{"formula": "single-layer HfS2 on a Sn (101) electrode", "xc": "r2SCAN+rVV10 with HSE06 band edges", "remark": "this method failed a lab check: a barrier's change between two contacts, against spectra", "n-type Schottky barrier [eV]": 0.294, "p-type Schottky barrier [eV]": 1.76}
{"formula": "WO3 (001) deposited on AlGaN2 (100) [wurtzite (11-20)]", "xc": "r2SCAN+rVV10", "interface separation energy [J m⁻²]": 0.893, "shortest film–substrate distance [angstrom]": 1.85, "potential step due to the interface dipole [eV]": 0.286}
{"formula": "film of NiSi on Ga2AsSb (110)", "xc": "DFT (r2SCAN)", "γ_int [J m⁻²]": 1.01}
{"formula": "junction between KTaO3 and La0.5Y0.5Al0.25Sc0.75O3, coherently strained to (001)-oriented KTaO3", "xc": "a dielectric-dependent hybrid + SOC", "remark": "this method failed a lab check: barrier for electrons", "Ec(La0.5Y0.5Al0.25Sc0.75O3) - Ec(KTaO3) [eV]": 2.66}